Calculations on Li-Si co-doped wurtzite GaN with 4.17% Li and 8.33% Si on the cation sites (σ = 0, single SQS configuration, Ga$_{42}$Si$_4$Li$_2$N$_{48}$) with r2SCAN+rVV10 yield a mean Born effective charge of N (perpendicular to c) of -2.61 e and a mean Born effective charge of N (along c) of -2.73 e. Calculations on gaseous TiCl2Br2 (name: dibromodichlorotitanium) with binary-encounter-Bethe (BEB) theory on Hartree-Fock orbitals with an ωB97M-V threshold (remark: not checked against measurements; Hartree-Fock's electronic state may differ from DFT's) yield a peak total electron-impact ionization cross section of 15.9 Å² and an electron energy at the peak of the ionization cross section of 70 eV. Calculations on TiIrGe (Pnma) (structure optimized with r2SCAN, axes chosen so that c > a > b) with LAK yield a mean Fermi velocity of 2.41 ×10⁵ m/s. Calculations on RP-structured Ca$_4$Sn$_3$O$_{10}$ (unstressed P21/c structure) with r2SCAN+rVV10 (remark: not checked against measurements; the Ruddlesden-Popper cell can't hold tilts that may lower it) yield a share of O in the valence band edge of 0.93, a share of O in the conduction band edge of 0.50, a share of Sn in the conduction band edge of 0.38 and a share of Ca in the conduction band edge of 0.12. Calculations on the gas-phase reaction cyclo[CH2CHCHCH2CHCHCHCH] → cyclo[CHCHCHCHCHCHCHCH] + H2 with transition-state theory on ωB97M(2)//PBE0-D3(BJ) with Lindemann falloff (remark: the same calculation in ωB97M-V missed its lab check on main-group rates) yield a log10 of the rate constant in s⁻¹ (300 °C, in 100 Pa of N2) of -14.7. Calculations on an O atom (of a hydroxyl; neighbours In at 2.12 Å (which has 5 O), Zn at 2.17 Å (5 O), In at 2.37 Å (6 O); H at 0.973 Å; 0.97 Å from the defect) at interstitial H (charge +1; as a hydroxyl; nearest metals Ga at 2.6 Å, Zn at 2.7 Å, In at 2.7 Å, In at 3.0 Å and In at 3.0 Å) in amorphous phase of InGaZnO$_4$ (270 K/ps quench) with r²SCAN (remark: such values missed their lab check; a learned potential made the glass; includes a lasting rearrangement of the glass) yield a quadrupole coupling C_Q of ¹⁷O of -5.48 MHz and a field-gradient asymmetry η of 0.55. With r2SCAN with HSE06 band edges, we obtain for the point defect $\mathrm{Al_{Pb}}$ in macedonite (PTO) (Δμ$_i$ = 0 for all elements, relative to the elemental phases) (remark: not checked against measurements) a formation energy with Fermi level in mid gap of -2.60 eV and a most stable charge with Fermi level in mid gap of 1 e. With transition-state theory on HSE06-D3(BJ)//r2SCAN+rVV10, we obtain for the reaction O-H* + SiMe2(NMe2)2 → O-SiMe2(NMe2)* + HNMe2 (SiMe2(NMe2)2 = bis(dimethylamino)dimethylsilane) on a-Ta$_2$O$_5$ (4.7 OH/nm²) (at a gas pressure of 10 Pa, in a 1.27 nm² simulation cell) (remark: r2SCAN+rVV10 missed its lab check on sticking probabilities; a lower path may exist; one patch of a glass that a learned potential made; the saddle may be that of another motion; the slab has a lower form; with estimated vibrations) a Arrhenius activation energy of the reaction from the adsorbed state (250 °C) of 0.61 eV, a log10 of the rate constant of the reaction from the adsorbed state in s⁻¹ (250 °C) of 8.6, a log10 of the reverse rate constant in s⁻¹ (250 °C) of 2.1 and a log10 of the reaction probability per collision (250 °C) of 0.0. With PBE0-D3(BJ)//ωB97X-D3(BJ), we obtain for the gas-phase dissociative electron attachment e⁻ + Hf(NMe2)3(OMe) → Hf(NMe2)3⁻ + OCH3 (remark: not checked against measurements) a thermochemical threshold energy at 0 K of 4.95 eV. With PBEsol, we obtain for BaTiSe$_3$ (barium titanium selenide) (P6$_3$/mmc) (structure optimized with r2SCAN) (remark: without dispersion, so weakly bound layers or chains may lie too far apart) a ballistic conductance per area (across the (0001) plane) of 0.192 ×10¹⁵ S/m², a ballistic conductance per area (across the (10-10) plane) of 0.0858 ×10¹⁵ S/m², a ballistic conductance per area (across the (11-20) plane) of 0.0868 ×10¹⁵ S/m² and a ballistic conductance per area (across the (10-11) plane) of 0.160 ×10¹⁵ S/m². Calculations on (Al, Nb) co-doped monoclinic HfO$_2$ (P21/c) with 6.25% Al and 6.25% Nb on the cation sites (ε$_{xx}$ = ε$_{yy}$ = -2% referred to the polar phase's (001) plane, this phase's own lowest-energy orientation, one SQS realization, Hf$_{28}$Al$_2$Nb$_2$O$_{64}$) with r²SCAN (remark: not checked against measurements) yield a shortest edge of the pseudocubic cell of 4.891 Å, a middle edge of the pseudocubic cell of 5.152 Å and a longest edge of the pseudocubic cell of 5.332 Å. Calculations on the point defect $\mathrm{Sb_{B}}$ in zinc-blende boron arsenide (charge state +1, 1 unpaired electron, free-carrier scattering neglected, defect concentration 1 × 10²⁰ cm⁻³, T = 300 K, RTA) with PBEsol (partly with r2SCAN force constants) + T-matrix and Boltzmann transport (remark: the same calculation in r2SCAN missed its lab check on dopants that give free carriers; leaves out scattering by the defect's spin or reorientation; from a small supercell, whose images affect the defect strongly) yield a phonon frequency (below which 50% of the heat is carried) of 4.2 THz and a phonon mean free path (below which 50% of the heat is carried) of 150 nm.